| Compound | System | Theory | Remark | Result |
|---|---|---|---|---|
| OH-terminated amorphous HfO$_2$ (6.7 OH nm⁻²) | reaction Si3H8 → SiH(SiH3)2* + H*, 1.19 nm² cell | r²SCAN+rVV10 | one patch of a glass that a learned potential made | length of the new Si-O bond in the product 1.72 Å; length of the new H-Hf bond in the product 1.97 Å |
| β-Si$_3$N$_4$(0001) surface terminated with 6.0 OH nm⁻² and 6.0 NH nm⁻² | reaction O-H* + Si(nPr)(OMe)3 → O-Si(nPr)(OMe)2* + MeOH (Si(nPr)(OMe)3 = trimethoxy(propyl)silane), 1.50 nm² cell | r²SCAN+rVV10 | the slab has a lower form | length of the new Si-O bond in the product 1.63 Å |
| H-capped silicon (100)-(2×1) surface, one H on each atom of the dimers | reaction Si-H* + Hf(OiPr)4 → Si-OiPr* + HfH(OiPr)3 (Hf(OiPr)4 = tetraisopropoxohafnium), 2.36 nm² cell | r²SCAN+rVV10 | - | length of the new Si-O bond in the product 1.65 Å |